Ti5C2N3 in No. 12 by PBE+SOC -> electronic density of states near the Fermi level (within about 0.2 eV) 0.348 states/eV per atom
V6CoCu in No. 187 by WC -> electronic density of states near the Fermi level (within about 0.2 eV) 1.530 states/eV per atom, spin polarization around the Fermi energy 3.06 %, max. atomic spin moment m_s 0.637 Bohr magnetons
PtNi3SiGe3 in No. 6, (001) plane strained biaxially by -3.6%, remaining dimensions unchanged by PBEsol -> electronic density of states near the Fermi level (within about 0.2 eV) 0.330 states/eV per atom, strain-induced change in total energy 47.60 meV per atom, mean in-plane normal stress in the tension-positive convention -16.84 GPa
Sn3Ge6Si in No. 160, (0001) plane strained biaxially by +1%, remaining dimensions unchanged by LDA -> electronic density of states near the Fermi level (within about 0.2 eV) 0.044 states/eV per atom, strain-induced change in total energy 2.425 meV per atom, mean in-plane normal stress in the tension-positive convention 1.457 GPa
RuIrO4 in No. 65, -1.5% isotropic strain within the (100) plane by PBEsol -> electronic density of states near the Fermi level (within about 0.2 eV) 0.463 states/eV per atom, strain-induced change in total energy 11.22 meV per atom, mean in-plane normal stress in the tension-positive convention -11.46 GPa
indium(I) selenide in No. 139, in the Ag2Se lattice by PBE (remark: doubtful) -> electronic density of states near the Fermi level (within about 0.2 eV) 0.398 states/eV per atom, average electron speed at the Fermi level 6.281 10⁵ m/s
HfZrN2 in P-6m2, +2.25% biaxial strain in the (10-10) plane, other dimensions held by LDA -> electronic density of states near the Fermi level (within about 0.2 eV) 0.282 states/eV per atom
TaMnRuAl in No. 216, -0.5% isotropic strain within the (001) plane by vdW-DF-cx -> electronic density of states near the Fermi level (within about 0.2 eV) 0.852 states/eV per atom, average electron speed at the Fermi level 2.268 10⁵ m/s, spin polarization around the Fermi energy -74.80 %, max. atomic spin moment m_s 0.866 Bohr magnetons, strain-induced change in total energy 0.838 meV per atom, mean in-plane normal stress in the tension-positive convention -1.880 GPa
α-nickel(II) sulfide, [11-20], [1-100] shear strain component = +3.6% by BLYP -> electronic density of states near the Fermi level (within about 0.2 eV) 0.707 states/eV per atom, average electron speed at the Fermi level 3.033 10⁵ m/s, strain-induced change in total energy 0.493 meV per atom, shear stress 0.334 GPa
CoAg2Al3 in No. 156 by PBE -> electronic density of states near the Fermi level (within about 0.2 eV) 0.531 states/eV per atom, spin polarization around the Fermi energy -17.35 %, max. atomic spin moment m_s 0.540 Bohr magnetons
B2 NiGa by r2SCAN -> electronic density of states near the Fermi level (within about 0.2 eV) 0.407 states/eV per atom, average electron speed at the Fermi level 7.328 10⁵ m/s
TaMoS2Se2 in No. 187 by PBE -> electronic density of states near the Fermi level (within about 0.2 eV) 0.450 states/eV per atom
Au4InSn in No. 5, -0.8% isotropic strain within the (001) plane by PBEsol -> electronic density of states near the Fermi level (within about 0.2 eV) 0.301 states/eV per atom, strain-induced change in total energy 1.056 meV per atom, mean in-plane normal stress in the tension-positive convention -1.212 GPa
TiRuAs in No. 189, pressure: 2 GPa by PBEsol -> electronic density of states near the Fermi level (within about 0.2 eV) 0.762 states/eV per atom
ε-Ti2N in P42/mnm, +1% biaxial strain in the (001) plane by PBE -> electronic density of states near the Fermi level (within about 0.2 eV) 0.502 states/eV per atom, strain-induced change in total energy 3.228 meV per atom, mean in-plane normal stress in the tension-positive convention 4.225 GPa
Ta3NbC4 in No. 65, +3% isotropic strain within the (001) plane by PBE -> electronic density of states near the Fermi level (within about 0.2 eV) 0.342 states/eV per atom